First-principles data

DFT-r2SCAN gives Si-doped BP (F-43m, 6.7×10²⁰ cm⁻³, 1.56% of P sites substituted) (periodic array of neutral dopants, at the undoped r2SCAN lattice, no spin-orbit coupling) (remark: the same calculation in HSE06 missed its lab check) a hole conductivity effective mass of 0.413 m_0 and an unscreened plasma energy ħω_p of 1.50 eV.
LAK on r2SCAN+rVV10 geometries gives 2H-WSe2 (P63/mmc) with P on 2.08% of the Se sites (6.7×10²⁰ cm⁻³) (bulk layered crystal, periodic array of neutral dopants, at the undoped r2SCAN+rVV10 lattice, no spin-orbit coupling) (remark: the same calculation in HSE06 missed its lab check; the sampled k-points may miss some valleys) a hole conductivity effective mass of 0.871 m_0 and an unscreened plasma energy ħω_p of 1.03 eV.
TASK on r2SCAN+rVV10 geometries gives Sb-substituted 2H-WS2 (P63/mmc, 2.08% of S replaced, N_Sb = 7.7×10²⁰ cm⁻³) (bulk layered crystal, periodic array of neutral dopants, at the undoped r2SCAN+rVV10 lattice, no spin-orbit coupling) (remark: the same calculation in HSE06 missed its lab check) a hole conductivity effective mass of 0.891 m_0 and an unscreened plasma energy ħω_p of 1.09 eV.
HSE06 on r2SCAN geometries predicts that BP (F-43m) with a substitutional silicon concentration of 1.3×10²¹ cm⁻³ (3.12% of the phosphorus sublattice) (periodic array of neutral dopants, at the undoped r2SCAN lattice, no spin-orbit coupling) (remark: this method missed its lab check) has a hole conductivity effective mass of 0.424 m_0 and an unscreened plasma energy ħω_p of 2.09 eV.
DFT-r2SCAN predicts that Ge-doped AlSb (F-43m, 5.4×10²⁰ cm⁻³, 3.12% of Sb sites substituted) (periodic array of neutral dopants, at the undoped r2SCAN+rVV10 lattice, no spin-orbit coupling) (remark: the same calculation in HSE06 missed its lab check) has a hole conductivity effective mass of 0.420 m_0 and an unscreened plasma energy ħω_p of 1.33 eV.
DFT-r2SCAN predicts that C-doped GaP (F-43m, 3.9×10²⁰ cm⁻³, 1.56% of P sites substituted) (periodic array of neutral dopants, at the undoped r2SCAN lattice, no spin-orbit coupling) (remark: the same calculation in HSE06 missed its lab check) has a hole conductivity effective mass of 0.448 m_0 and an unscreened plasma energy ħω_p of 1.09 eV.
TASK on r2SCAN geometries predicts that Ga-doped Si3Ge (P-4m2, 0.521% of Si sites substituted, 1.9×10²⁰ cm⁻³) (ordered alloy, periodic array of neutral dopants, site beside 2 Si and 2 Ge, at the undoped r2SCAN lattice, site symmetry mm2, no spin-orbit coupling) (remark: the same calculation in HSE06 missed its lab check; another form is close in energy, and other methods may prefer it) has a hole conductivity effective mass of 0.292 m_0 and an unscreened plasma energy ħω_p of 0.944 eV.
TASK on r2SCAN geometries predicts that AlSb (F-43m) with a substitutional germanium concentration of 1.1×10²¹ cm⁻³ (6.25% of the antimony sublattice) (periodic array of neutral dopants, at the undoped r2SCAN+rVV10 lattice, no spin-orbit coupling) (remark: the same calculation in HSE06 missed its lab check) has a hole conductivity effective mass of 0.434 m_0 and an unscreened plasma energy ħω_p of 1.84 eV.
TASK on r2SCAN geometries predicts that GaP (F-43m) with a substitutional carbon concentration of 1.5×10²¹ cm⁻³ (6.25% of the phosphorus sublattice) (periodic array of neutral dopants, at the undoped r2SCAN lattice, no spin-orbit coupling) (remark: the same calculation in HSE06 missed its lab check) has a hole conductivity effective mass of 0.477 m_0 and an unscreened plasma energy ħω_p of 2.11 eV.